{"formula": "β-gallium(III) oxide", "sg": "C2/m, monoclinic", "case": "Zn-H pair (Zn_Ga–Hᵢ), 4-coordinate Ga site, mean Ga–O bond length 1.84 Å, spin-only moments 1 μB (charge +1) and 0 μB (charge 0)", "xc": "HSE", "remark": "from an extrapolated curve; such values missed their lab check", "E(q = +1, Req of q = 0) − E(q = +1, Req of q = +1) [eV]": 0.99, "SHR in charge state +1, from the geometry of charge state 0": 25}
{"formula": "cubic indium(III) oxide", "case": "F-vacancy pair (F_O–Va_In), 6-coordinate In site, mean In–O bond length 2.19 Å, spin-only moments 1 μB (charge +1) and 0 μB (charge 0)", "xc": "HISS", "remark": "one charge is never the lowest (negative U); such values missed their lab check", "E(q = +1, Req of q = 0) − E(q = +1, Req of q = +1) [eV]": 1.60, "SHR in charge state +1, from the geometry of charge state 0": 45, "accepting-mode phonon energy ħΩ for charge state +1, along the +1/0 configuration coordinate [meV]": 33, "E(q = 0, Req of q = +1) − E(q = 0, Req of q = 0) [eV]": 1.61, "SHR in charge state 0, from the geometry of charge state +1": 47, "accepting-mode phonon energy ħΩ for charge state 0, along the +1/0 configuration coordinate [meV]": 32}
{"formula": "silicon-I", "case": "C-Co pair (C_Si–Coᵢ), spin magnetic moments of 2 and 1 μB in charge states +1 and 0, respectively", "xc": "r²SCAN", "remark": "the pair isn't bound at some charges; one charge would lose its carrier to a band; from an extrapolated curve; such values missed their lab check", "E(q = +1, Req of q = 0) − E(q = +1, Req of q = +1) [eV]": 0.16, "SHR in charge state +1, from the geometry of charge state 0": 8.2}
{"formula": "alpha-aluminum oxide", "sg": "R3̄c, rhombohedral", "case": "F at the O position, spin magnetic moments of 1 and 0 μB in charge states 0 and -1, respectively", "xc": "r²SCAN", "remark": "one charge is never the lowest (negative U); it has rearranged away from the named sites; from an extrapolated curve; such values missed their lab check", "E(q = -1, Req of q = 0) − E(q = -1, Req of q = -1) [eV]": 2.13}
{"formula": "4H-silicon carbide", "case": "N-O pair (N_C–O_C), hk configuration on the C sublattice, M = 1 μB (q = 0) and 0 μB (q = -1), metastable geometry in the 0 charge state", "xc": "r²SCAN", "remark": "one charge is never the lowest (negative U); it has rearranged away from the named sites; such values missed their lab check", "E(q = 0, Req of q = -1) − E(q = 0, Req of q = 0) [eV]": 0.69}
{"formula": "baddeleyite-type hafnia", "case": "Lu-Lu pair (Lu_Hf–Lu_Hf), total spin moment of 0 μB in the 0 charge state and 1 μB in the -1 charge state, with a metastable structure in the -1 charge state", "xc": "HSE", "remark": "one charge is never the lowest (negative U); such values missed their lab check", "E(q = -1, Req of q = 0) − E(q = -1, Req of q = -1) [eV]": 4.22}
{"formula": "wurtzite zinc(II) oxide", "case": "P at the O position, spin magnetic moments of 1 and 0 μB in charge states +2 and +1, respectively", "xc": "HSE", "remark": "one charge is never the lowest (negative U); such values missed their lab check", "E(q = +2, Req of q = +1) − E(q = +2, Req of q = +2) [eV]": 0.86, "SHR in charge state +2, from the geometry of charge state +1": 49, "accepting-mode phonon energy ħΩ for charge state +2, along the +2/+1 configuration coordinate [meV]": 14, "E(q = +1, Req of q = +2) − E(q = +1, Req of q = +1) [eV]": 0.88, "SHR in charge state +1, from the geometry of charge state +2": 48, "accepting-mode phonon energy ħΩ for charge state +1, along the +2/+1 configuration coordinate [meV]": 15}
{"formula": "m-zirconium dioxide", "case": "Mn at the Zr position, spin magnetic moments of 4 and 3 μB in charge states +1 and 0, respectively", "xc": "HSE", "remark": "the spin is unsure; from an extrapolated curve; such values missed their lab check", "E(q = +1, Req of q = 0) − E(q = +1, Req of q = +1) [eV]": 1.01, "SHR in charge state +1, from the geometry of charge state 0": 26}